r2SCAN meta-GGA run on m-HfO2, Ir at an interstitial site (Ir(i)), charge-state-specific ground-state geometry (remark: the supercell may bias an open shell's anisotropy; not checked against measurements) finished: change in formation energy per unit tensile biaxial strain in the (001) plane for charge state +2 with the Fermi level at the valence band maximum = -167 meV/%, formation energy change per unit tensile strain under [100] uniaxial stress, q = +2, EF at the valence band maximum = -48 meV/%
HSE06 hybrid DFT run on bixbyite In2O3 [Ia-3, #206], O–Ti complex (O(i)–Ti(In)), charge-state-specific ground-state geometry (remark: the supercell may bias an open shell's anisotropy; not checked against measurements) finished: lowest (most negative or least positive) strain derivative of the formation energy among defect orientations, (001) biaxial tension, charge state +2, Fermi level at the valence band maximum = -52 meV/%, maximum dE_f/dε over defect orientations for biaxial tensile strain in the (001) plane, q = +2, EF at the VBM = -6 meV/%, dE_f/dε for uniaxial stress ∥ [110] (ε > 0 in tension, q = +2, EF = E_VBM, min. over orientations) = -42 meV/%, strain coefficient of the formation energy (tension positive) for uniaxial loading along [110] with free lateral relaxation, most positive over orientations, charge +2, Fermi level at EV = 7 meV/%
DD-r2SCAN run on quartz (SiO2) [P3_221, #154], Pb-on-Si substitution (PbSi), charge-state-specific ground-state geometry (remark: the supercell may bias an open shell's anisotropy; not checked against measurements) finished: change in formation energy per unit tensile biaxial strain in the (001) plane for charge state -1 with the Fermi level at the valence band maximum = -116 meV/%, dE_f/dε for uniaxial stress ∥ [100] (ε > 0 in tension, q = -1, EF = E_VBM, min. over orientations) = -79 meV/%, strain coefficient of the formation energy (tension positive) for uniaxial loading along [100] with free lateral relaxation, most positive over orientations, charge -1, Fermi level at EV = 0 meV/%
HSEsol run on ZnGaInO4 [P2/m, #10], Ag-on-Ga substitution (AgGa), ordered-cation model, ground-state structure for each q (remark: the supercell may bias an open shell's anisotropy; not checked against measurements) finished: change in formation energy per unit tensile biaxial strain in the (001) plane for charge state +1 with the Fermi level at the valence band maximum = -67 meV/%, formation energy change per unit tensile strain under [100] uniaxial stress, q = +1, EF at the valence band maximum = 15 meV/%